Calculations on a S interstitial (S_i) in orthorhombic Ni2Si [Pnma, orthorhombic] (energetically preferred site, S with 4 Ni and 2 Si neighbors) with DFT (r2SCAN) yield a q_Bader(S) of -1.21 e and a volume of the S atom's Bader basin of 13.8 Å^3.

Calculations on Pd migration by the vacancy mechanism in HfN [Fm-3m] (on N's site, paired with a vacancy of N) with PBEsol on r2SCAN geometries (remark: not checked against measurements; activation energies built on it missed their lab check) yield a migration barrier in all three dimensions of 3.40 eV and a highest saddle-point energy for solute jumps, relative to the most stable solute–vacancy pair of 2.86 eV.

Calculations on an O atom (of a hydroxyl; neighbours Ga at 1.92 Å (which has 5 O), Zn at 2.17 Å (5 O), Zn at 2.31 Å (5 O); H at 0.984 Å; 0.98 Å from the defect) at interstitial H (charge -1; as a hydroxyl; nearest metals Ga at 2.5 Å, Zn at 2.5 Å, Ga at 2.5 Å, Ga at 2.5 Å and Ga at 2.7 Å) in amorphous mixed oxide of indium, gallium and zinc in the atomic proportions 1:4:1 with LAK on r2SCAN geometries (remark: such values missed their lab check; a learned potential made the glass; metals trap two of the electrons, and in HSE06 such forms are almost never as stable as charge +1; includes a lasting rearrangement of the glass) yield a ¹⁷O quadrupole coupling constant (C_Q) of -3.94 MHz and an asymmetry parameter of the nuclear quadrupole interaction of 0.71.

With RPBE on r2SCAN geometries, we obtain for a Mg dopant on a Ti site (MgTi) in orthorhombic TiSi [Pnma, orthorhombic] (remark: not checked against measurements) a dissolution energy of Mg with elemental bulk Mg and Ti as reference states of 2.26 eV.

With RPBE, we obtain for an isolated Nb adatom at the B-type step (triangular microfacet) on Ir(111) (remark: the same calculation in r2SCAN+rVV10 missed its lab check on barriers) an energy barrier for adatom hops across the upper terrace of 0.463 eV, a hopping activation energy along the base of the step of 0.663 eV, a descent saddle-point energy for the hop mechanism, relative to the upper-edge adsorption site of 0.777 eV, an Ehrlich–Schwoebel barrier for hopping (step-descent saddle energy minus terrace saddle energy) of 0.444 eV, a step-descent barrier by exchange, from the upper step edge of 0.446 eV and an ESB for descent by exchange (descent transition state relative to terrace transition state) of 0.114 eV.

With binary-encounter-Bethe (BEB) theory on G0W0 levels//ωB97X-D3(BJ), we obtain for gaseous GaEt2Cl (name: chlorodiethylgallium) (remark: this method missed its lab check) a total electron-impact ionization cross section at the peak of 18.7 Å².

With PBEsol ΔSCF on r2SCAN+rVV10 geometries, we obtain for an N atom (in C8H19N2Si; bonded to C and Si, and to Si of the surface; N-C 1.53 Å, N-Si 1.84 Å, N-surface Si 1.77 Å) of reacted SiH2(NHtBu)2 (split into C8H19N2Si (on N and Si), H (on Si) and 2 × H (on N)) on bare β-Si3N4(0001) (coverage 0.67 per nm²) (remark: its lab check passed, but had no case like this; the surface is metastable, as it has a lower form; other products may be lower) a binding energy Eb of the nitrogen 1s level with respect to the vacuum level of the surface without adsorbates (calibrated to one measured line) of 403.47 eV and a N 1s BE shift from the substrate signal of 0.66 eV.

With ωB97M-V/C-PCM//B3LYP-D4, we obtain for the aqueous oxidation of the Si-B bond of SiH2(OH)-BH3⁻ (a cluster model of boron-doped silicon) by H2O2 with NH3 (3 further explicit waters, etchant at 1 mol/L, its parts already together, one-step oxidation) (remark: this method missed its lab check) a reactant-complex free energy at 25 °C, referenced to the free reactants of 20.8 kJ mol⁻¹, a Gibbs energy of activation Δ‡G at 25 °C referenced to the separated reactants (Si–O and B–O bond making, Si–B and O–O bond breaking) of 115.5 kJ mol⁻¹ and a free energy of the product complex with respect to the isolated reactants at 25 °C of -459.2 kJ mol⁻¹.

Calculations on the reaction TiCpCl3* → Ti(cyclo[CCHCHCHCH])Cl3* + H* on Al-terminated Al3Ti(110) precovered with 7.1 CH3 per nm² (simulation cell of 1.4 nm² in the surface plane) with harmonic transition-state theory on optB88-vdW//rev-vdW-DF2 (remark: the same calculation in rev-vdW-DF2 missed its lab check on clean surfaces' barriers; the layer has a lower arrangement that the search missed; the search may have missed a lower arrangement of the layer; the layer is metastable; may be too fast, as any rise to the separated fragments isn't counted) yield a log10 of the reactive sticking probability at 300 °C, assuming no blocking by the layer of -18.3.

With RPBE on r2SCAN geometries, we obtain for K in solid solution in tetragonal CuAl2 [I4/mcm, tetragonal] (chemical-potential range limited by precipitation of the pure elements or by vacancies forming spontaneously, without other compounds as competing phases) (remark: the same calculation in r2SCAN missed its lab check) an equilibrium activation energy Q for diffusion via Al vacancies in the Cu-rich limit, measured from its lowest-energy site of 1.48 eV and an equilibrium activation energy Q for diffusion via Al vacancies in the Al-rich limit, measured from its lowest-energy site of 1.71 eV.

Calculations on the aqueous cleavage of the Si-O bond of SiH(SiH3)2-OH (a cluster model of silicon) by F⁻ (extra explicit waters: 3, etchant: 1 M, mechanism: associative) with LC-ωPBE-D3(BJ)/SMD//B3LYP-D4 (remark: this method missed its lab check; rough, as its top isn't a saddle) yield a log10 of the Eyring rate constant per bond (s⁻¹) at 25 °C and 1 M etchant of -3.8.

Calculations on an O vacancy near the interface of SiO2 on the polar faces of GaN (2.5 Å into the amorphous SiO2 from interface 1, the Ga face, (0001), of GaN against SiO2) with TASK (remark: one site in one model; shallow levels aren't counted; the defect moves or rebonds away from this site) yield an equilibrium charge state with EF = E_VBM of GaN of 2 e and a stable charge q at the GaN conduction-band edge Fermi level position of 0.00 e.

With r2SCAN ΔSCF on r2SCAN+rVV10 geometries, we obtain for a C atom (in a molecule with no bond to the surface; bonded to 3 H and N; one of 8 alike) of intact adsorbed Zr(NMe2)4 on α-cristobalite SiO2(101) with 2.4 OSiMe3 and 2.4 OH per nm² (coverage 0.61 per nm²) (remark: not checked against measurements; one of several forms of this termination) a C 1s core-level binding-energy shift relative to C bonded to 3 H and N in gaseous Zr(NMe2)4, averaged over 8 such atoms of -0.80 eV, an initial-state part of the C 1s shift (relative to C bonded to 3 H and N in gaseous Zr(NMe2)4, a mean over 8 such atoms) of -0.24 eV and a ΔEFS(C 1s) relative to C bonded to 3 H and N in gaseous Zr(NMe2)4, averaged over 8 such atoms of -0.56 eV.

Calculations on an O atom (bonded to 4 In and 1 Zn at 2.14 to 2.57 Å) in amorphous In-Ga-Zn oxide (In:Ga:Zn = 5:1:3) (defect-free, quenched sample 6) with DFT (r2SCAN) (remark: such values missed their lab check; a learned potential made the glass) yield a ¹⁷O quadrupole coupling constant (C_Q) of -2.27 MHz and an asymmetry parameter of the nuclear quadrupole interaction of 0.47.

Calculations on the V_Ir–Ar complex in cubic IrAl [Pm-3m, cubic] (8 Al and 6 Ir around Ar, counting the energy to form the vacancy, Ar dissolved from its own gas, removed Ir placed in a pure Ir reservoir) with DFT (r2SCAN) (remark: not checked against measurements; the real crystal is probably full of vacancies, unlike this ideal one) yield a solution energy without ZPE correction of 8.79 eV and a solution energy E_sol including zero-point energy of 8.83 eV.

With r2SCAN on rescaled PBEsol geometries, we obtain for a free-standing 2.94 nm thick (100) film of Co [Fm-3m] (17 atomic layers) (remark: a lower magnetic state may have been missed) a largest atomic moment, m_max of 1.98 μB, a minimum atomic magnetic moment m_min (negative when opposite to the largest moment) of 1.84 μB and a sum of local magnetic moments per 17-atom cell of 32.14 μB.

With optB88-vdW//rev-vdW-DF2, we obtain for AlH3(N(CH3)3) adsorbed on Mo(110) precovered with 3.6 N(CH3)2 per nm² (simulation cell of 1.12 nm² in the surface plane) (remark: the same calculation in rev-vdW-DF2 missed its lab check on clean surfaces; the layer rearranges into a higher form than its reference, and a lower one may exist; it may split as it lands; an adsorbed state may be short-lived) an E_ads − E_ads(clean surface), positive if weaker of 1.23 eV.

Calculations on Ba/Nb co-substituted Pca2₁ ZrO2 (Ba on 6.25% of cation sites, Nb on 12.5% of cation sites) (fully relaxed (zero stress), one Zr26Nb4Ba2O64 SQS realization, single ferroelectric domain, Voigt axes 1 ∥ long lattice vector and 3 ∥ P counted from fluorite) with DFT (r2SCAN) (remark: not checked against measurements) yield an elastic stiffness coefficient c44 (Voigt notation) of 78 GPa, an elastic stiffness coefficient c55 (Voigt notation) of 64 GPa and an elastic stiffness coefficient c66 (Voigt notation) of 94 GPa.

With optB88-vdW//rev-vdW-DF2, we obtain for the reaction cyclo[CCCHCHCHCH]* → CCHCHCHCHC* on Mo/Si-terminated tetragonal MoSi2(110) (remark: not checked against measurements) a reaction energy with each species adsorbed separately of -0.01 eV.

Calculations on Ti in place of one Ni atom 1.4 Å below the Al-terminated NiAl(100) surface with RPBE on rescaled rev-vdW-DF2 geometries (remark: the same calculation in rev-vdW-DF2 missed its lab check on pure metals; the clean slab may be magnetic; metastable, as a structure with a displaced host atom lies lower) yield a substitution energy of Ti for Ni relative to solid Ti and ferromagnetic bulk Ni of 1.16 eV.

Calculations on an ordered monolayer of the aminosilane C16H37NSi (O-H* + R-SiMe2(NMe2) → O-SiMe2R* + HNMe2, R = dodecyl) on Si(111), with one OH on each top Si atom (molecules packed at 2.23 per nm², 2 to a cell) with rev-vdW-DF2 (remark: this kind of calculation missed its lab check; such tilts were far too large) yield an average inclination of the tails to the substrate normal of 63.5 deg.

With DFT (LDA), we obtain for tetragonal (P42/nmc) HfO2 with Gd on 6.25% of the cation sites and compensating vacancies on 1.56% of the O sites (clamped to the polar phase's (001) plane at -1% biaxial strain, in its own lowest orientation, one quasi-random Hf30Gd2O63 cell) (remark: not checked against measurements; the tetragonal cell is distorted, and is tetragonal only on average) a length of the middle pseudocubic axis of 5.066 angstrom.

With r2SCAN+rVV10, we obtain for the etch step *Ga + *OH + HCl(g) + H2O(g) → *Ga-Cl + H2O(g) + H2O(g) (HCl turning OH into H2O, with H2O as the proton's relay) on GaN(0001) with 75% of the surface Ga atoms terminated by OH and 25% by H2O (lateral cell area of 1.05 nm²) (remark: not checked against measurements; the polar slab has an unscreened field; the surface is metastable, as it has a lower form) a co-adsorption energy of both molecules before reaction (negative if bound) of -1.13 eV, a reaction energy ΔE = E(separated products) − E(separated reactants) of -0.58 eV, an E_rxn at the best site found, isolated reactants to isolated products of -0.61 eV, an E(adsorbed products) − E(separated reactants) of -1.08 eV and a total desorption energy of both gaseous products of 0.50 eV.

With PBEsol ΔSCF on r2SCAN+rVV10 geometries, we obtain for a Hf atom (bonded to 4 N, and to O of the surface) of intact adsorbed Hf(NMe2)4 on hydroxylated m-HfO2(-111) surface with terminal OH, bridging OH and H2O coverages of 2.3, 2.3 and 2.3 nm⁻² (0.76 nm⁻² coverage) (remark: its lab check passed, but had no case like this; its calibration, in a metal, may not carry over; at best metastable, as a reacted form is lower; a bond of the surface opens; less sure for a transition metal in a compound) a binding energy Eb of the hafnium 4f7/2 level with respect to the vacuum level of the surface without adsorbates (calibrated to one measured line) of 19.88 eV.